| crystal | space group | system | method | result |
|---|---|---|---|---|
| ordered Hg3P0.5As1.5 | R-3m | - | PET-MAD-S 1.6 (machine-learned potential) | average volume per atom 26 A^3/atom |
| Hf2TaSe6 | P-3m1 | - | rev-vdW-DF2 | average volume per atom 24 A^3/atom |
| HfZr2Nb2N5 | Cm | - | PBEsol | formation energy from the elements -1.7 eV per atom |
| W2MoO9 | Cmmm | - | PBE0@PBE | calculated smallest direct gap 3.160 eV |
| As2O5 | Fdd2 | (100)-plane biaxial strain: +1.2% | HSE06@PBE | calculated Eg 4.0 eV |
| MgSnAl4O8 | F-43m | - | SevenNet-l3i5 (machine-learned potential) | formation energy from the elements -2.6 eV per atom |
| Mn2SSe | R-3m | spins ferromagnetic | PBE | average volume per atom 18 A^3/atom |
| InGa2AlAs4 | P-4m2 | -1.2% uniaxial strain along [100] | GFN1-xTB (tight binding) | E(ε) − E(0) 0.690 meV/atom; uniaxial normal stress (compression negative) -0.790 GPa |